Formula & Method & Electronic permittivity & Lowest optical vibration [cm⁻¹] & Highest vibration at Γ, with the longitudinal shift [cm⁻¹] & Largest principal refractive index & Largest principal Born charge of Zr [e] \\
\hline
beta-zirconium oxyphosphate & DFT-r2SCAN & 3.30 & 53 & 1289 & 1.88 & 6.54 \\